Simulation summary

Compound; Symmetry; Case; Method; Energy difference ΔE with respect to the unstrained lattice [meV atom⁻¹]; Mean in-plane stress (negative in compression) [GPa]
moganite (SiO₂); C2/c, monoclinic; +1.6% biaxial strain in the (010) plane, other dimensions held; MACE-MPA-0 (machine-learned potential); 2.766; 2.283